Calculated properties

We ran r2SCAN shifted to the HSE06 gap on Ba2GaNbO6 (R-3m) and found that its n(0) is 2.07, its clamped-ion dielectric permittivity ε(∞) is 4.29, its optical constant n at 589 nm is 2.12, its optical birefringence (λ → ∞) is 0.033, its birefringence (λ = 589 nm) is 0.037 and its Abbe number is 32.

We ran r2SCAN meta-GGA on AsPtSr (P6$_{3}$/mmc) and found that its average net Bader charge per Sr atom is 1.46 e, its average net Bader charge per Pt atom is -0.95 e and its average net Bader charge per As atom is -0.51 e.

We ran r2SCAN+U on K3CeV2O8 (P-3m1) and found that its energy above the convex hull is 37 meV/atom and its density ρ is 3.35 g/cc.

We ran r2SCAN+rVV10 on Sr2CaUS6 (P21/c) and found that its Ca NQCC (absolute value) is 0.620 MHz, its max. NQR freq. (Ca) is 0.127 MHz, its uranium electric field gradient (V$_{zz}$) is 6.34 ×10²¹ V/m² and its η$_{Q}$(U) is 0.73.

When CoTe$_{2}$Y$_{5}$ (Pnma) is calculated with r2SCAN+rVV10, the 5p-projected electron count per Te site in the occupied bands is 4.4 and the centroid of the occupied Te 5p PDOS (E$_{F}$ = 0) is -4.59 eV.

We ran r2SCAN meta-GGA on BHf$_{2}$In (R$\bar{3}$m) and found that its density of electronic states at ε$_{F}$ is 0.43 per eV per atom.

We ran r2SCAN+rVV10 on As$_{4}$GeSe$_{7}$ (P$\bar{3}$m1) and found that its conduction-band density-of-states effective mass is 0.30 m_0, its effective density of states at the conduction band edge at 300 K is 4.2e+18 cm^-3, its energy of the next conduction band above the lowest one is 0.20 eV, its hole effective mass is 0.53 m_0, its effective hole mass for density of states calculations is 2.8 m_0 and its effective density of states in the valence band at 300 K is 1.2e+20 cm^-3.

We ran r2SCAN meta-GGA on InLiO$_{4}$Si olivine and found that its average Bader volume of Li is 3.1 Å³, its average Bader volume of In is 11.7 Å³, its average Bader volume of Si is 2.8 Å³ and its average Bader volume of O is 14.9 Å³.

When Rh$_{6}$SnTc (P4/mmm) is calculated with r2SCAN meta-GGA, the calculated band gap is 0.00 eV.

When ZrCuGaAl (Pmmm) is calculated with r2SCAN meta-GGA, the 4p-projected electron count per Ga site in the occupied bands is 2.3, the centroid of the occupied Ga 4p PDOS (E$_{F}$ = 0) is -3.14 eV, the 3p-projected electron count per Al site in the occupied bands is 2.1 and the centroid of the occupied Al 3p PDOS (E$_{F}$ = 0) is -3.32 eV.

We ran r2SCAN meta-GGA on Ag$_{2}$Ba$_{6}$PdRh (P2$_{1}$/c) and found that its silver electric field gradient (V$_{zz}$) is 2.90 ×10²¹ V/m² and its η$_{Q}$(Ag) is 0.46.

We ran r2SCAN meta-GGA on BaNb$_{2}$O$_{11}$P$_{2}$ (R$\bar{3}$c) and found that its hole effective mass in the ab plane is 8.8 m_0 and its hole effective mass along the c axis is 8.2 m_0.

When CrI$_{2}$·2H$_{2}$O (C2/m) is calculated with r2SCAN+U+rVV10 shifted to the HSE06 gap, the n(0) is 1.90, the clamped-ion dielectric permittivity ε(∞) is 3.61, the optical constant n at 589 nm is 1.98, the optical birefringence (λ → ∞) is 0.168, the birefringence (λ = 589 nm) is 0.218 and the energy at which direct absorption first reaches 1 per micrometre is 2.66 eV.

We ran r2SCAN + SOC on Ba$_{2}$Ge$_{4}$O$_{13}$Y$_{2}$ (C2/c) and found that its magnitude of the valence-band spin splitting is 0.00 meV, its spin-splitting coefficient α$_{VB}$ is 0.00 eV Å, its magnitude of the conduction-band spin splitting is 0.00 meV and its spin-splitting strength α in the conduction band is 0.00 eV Å.

When KNaSe$_{3}$V (C2/c) is calculated with r2SCAN+rVV10, the effective mass of holes in the [10$\bar{1}$] direction is 0.54 m_0, the hole effective mass along the b axis is 1.8 m_0 and the hole effective mass at 2° from [101] is 2.5 m_0.

When NpP$_{3}$Zn$_{3}$ (P6$_{3}$/mmc) is calculated with r2SCAN meta-GGA, the imaginary part of the interband dielectric function at 3 eV is 15 and the imaginary part of the interband dielectric function at 5 eV is 13.